First-principles data

r2SCAN run on Ga2P4SnZn (P-42m, tetragonal) finished: magnetic moment per atom = 0.00 μ_B/atom
r2SCAN run on Pd5Au6Sb (P4/mmm) finished: magnetic moment per atom = 0.00 μ_B/atom
r2SCAN run on Cu6Zn2Al (Immm) finished: magnetic moment per atom = 0.00 μ_B/atom
r²SCAN+rVV10 run on BiCuTe (Pnma, orthorhombic) finished: magnetic moment per atom = 0.00 μ_B/atom
r2SCAN run on B6N (R-3m, rhombohedral) finished: magnetic moment per atom = 0.00 μ_B/atom
r2SCAN run on ScPtIn (P-62m) finished: magnetic moment per atom = 0.00 μ_B/atom
r²SCAN+rVV10 run on HfS3 (P21/m) finished: magnetic moment per atom = 0.00 μ_B/atom
r²SCAN+rVV10 run on Au3NbSeTe3 (R3m, rhombohedral) finished: magnetic moment per atom = 0.00 μ_B/atom
r2SCAN run on YFeCoSi2 (I-4m2) finished: magnetic moment per atom = 0.04 μ_B/atom
HSE06 run on orthorhombic perovskite AgNbO3 (Pbcm, orthorhombic) finished: magnetic moment per atom = 0.00 μ_B/atom
r²SCAN+rVV10 run on K2NaSb (F-43m) finished: magnetic moment per atom = 0.00 μ_B/atom
r2SCAN run on Li2Mo3N6W (P63/mcm, hexagonal) (remark: the magnetic order is undecided) finished: magnetic moment per atom = 0.00 μ_B/atom